Formula & Case & Functional & Remark & Total EI cross section (50 eV) [Å²] & Total EI cross section (70 eV) [Å²] & Total EI cross section (100 eV) [Å²] & Total EI cross section (200 eV) [Å²] & Total EI cross section (500 eV) [Å²] & Total EI cross section (1000 eV) [Å²] \\
\hline
gaseous Nb(OEt) & name: ethoxoniobium & binary-encounter-Bethe (BEB) theory on G0W0 levels//ωB97X-D3(BJ) & not checked against measurements & 14.7 & 15.1 & 14.4 & 11.3 & 6.59 & 3.98 \\